Computed values

1. TaBiSe4 (space group Cm): r2SCAN mean density of states in a window of roughly ±0.2 eV centred on EF 0.292 states/eV per atom
2. BP (space group Fmm2): LDA (remark: doubtful: it includes the strain energy of another functional's geometry) energy relative to wurtzite 478.3 meV/atom
3. ordered GaP0.25As0.5Sb0.25 (space group Pmm2): GFN1-xTB (tight binding) G_Hill 29.73 GPa, VRH Young's modulus 76.46 GPa, Poisson's ratio (Voigt–Reuss–Hill average) 0.286, estimated Vickers hardness (empirical correlation) 4.490 GPa, polycrystalline longitudinal sound velocity 4.508 km/s, isotropic aggregate VS 2.469 km/s
4. SnSiGe2 (space group P3m1), -1.2% uniaxial strain along [11-20]: r2SCAN lowest zone-centre optic mode frequency (negative when imaginary) 44.23 cm⁻¹